{"formula": "ZrVSe4 (zirconium vanadium selenide)", "sg": "P2/m, #10", "xc": "LDA", "atomic volume [Å3/atom]": 20.9}
{"formula": "TeSe", "sg": "P2_12_12_1, #19", "case": "(001) surface, d_slab = 5.6 Å", "xc": "LDA", "conduction band minimum below the vacuum level [eV]": 3.83}
{"formula": "WTiMo2Se8 (tungsten titanium molybdenum selenide)", "sg": "Pmm2, #25", "case": "neutral Mo vacancy (site 2 of 2), pure-element reservoirs, 24-atom supercell", "xc": "SevenNet-0 (machine-learned potential)", "remark": "doubtful: it includes the strain energy of another functional's geometry", "E_form [eV]": 3.47}
{"formula": "Y2TeSe", "sg": "R3m, #160", "case": "neutral Te-on-Se antisite, pure-element reservoirs, 28-atom supercell", "xc": "HSE06", "remark": "doubtful: it includes the strain energy of another functional's geometry", "E_form [eV]": 1.15}
{"formula": "Ta-Pd compound Ta2Pd", "sg": "P4/nmm, #129", "xc": "rVV10", "atomic volume [Å3/atom]": 17.5}
{"formula": "Zr3Pt3ZnAl2", "case": "(010) film, about 12 Å thick ({10-10} on the underlying hexagonal axes)", "xc": "PBEsol", "work function [eV]": 4.07}
{"formula": "Cs4CrTe4 (cesium chromium telluride)", "sg": "I-42m, #121", "case": "(110) surface, d_slab = 10.6 Å", "xc": "HSE06", "remark": "doubtful: the step to a band edge, which was taken from another method's bands, may not hold here", "valence band maximum below the vacuum level [eV]": 4.11}
{"formula": "Zr-Ta-Nb compound ZrTaNb2", "sg": "P4/mmm, #123", "case": "neutral Zr-on-Ta antisite, 32-atom host supercell", "xc": "MGGAC", "density of states within about 0.4 eV of the Fermi energy [states/eV per atom]": 1.385}
{"formula": "U2N2Te", "sg": "I4/mmm, #139", "xc": "PBEsol+SOC", "density of states within about 0.2 eV of the Fermi energy [states/eV per atom]": 1.560, "largest atomic spin magnetic moment [Bohr magnetons]": 1.573, "maximum absolute site-resolved orbital moment m_orb [Bohr magnetons]": 1.749}
{"formula": "AgCu7", "sg": "P2/m", "case": "neutral Cu vacancy (site 1 of 5), 32-atom cell", "xc": "PBEsol", "density of states within about 0.4 eV of the Fermi energy [states/eV per atom]": 0.295}
{"formula": "TaSnS4", "sg": "C2/m", "case": "sheet, 1 layer", "xc": "mBEEF", "remark": "doubtful: it includes the strain energy of another functional's geometry", "formation energy [eV/atom]": -0.64}
{"formula": "SrCuNiF6 (strontium copper nickel fluoride)", "sg": "C2, #5", "xc": "MACE-MPA-0 (machine-learned potential)", "remark": "without LO-TO splitting", "ω_max(Γ) [1/cm]": 435}
{"formula": "Ga5Al2As5Sb2", "sg": "Cm, #8", "xc": "r²SCAN", "lattice parameter along the a axis [Å]": 7.119, "b-axis lattice constant [Å]": 4.110, "c-axis lattice parameter [Å]": 23.63}
{"formula": "Hf-Zr-Co-Ni compound HfZrCoNi", "sg": "Amm2, #38", "case": "(110) surface, d_slab = 3.8 Å", "xc": "PBEsol+DMFT", "highest long-lived on-site d-electron moment in the paramagnetic (PM) phase [Bohr magnetons]": 0.082, "maximum short-time (τ = 0) d-shell moment [Bohr magnetons]": 1.429, "quasiparticle mass renormalization": 1.097}
{"formula": "Mg-Cu-Zn compound MgCu2Zn4", "sg": "R-3m, #166", "case": "(10-11) surface, d_slab = 10.8 Å", "xc": "HSE06", "remark": "doubtful: it includes the strain energy of another functional's geometry", "surface energy per unit area [J/m²]": 0.94}
{"formula": "Cu6MnO8", "sg": "I4/mmm", "case": "Li substituting for Cu, 1 in 12", "xc": "PBEsol", "density of states within about 0.4 eV of the Fermi energy [states/eV per atom]": 0.395, "spin polarisation of the electronic states near the Fermi level [%]": 7.87, "net magnetic moment of the simulation cell (spin only) [Bohr magnetons]": 4.794}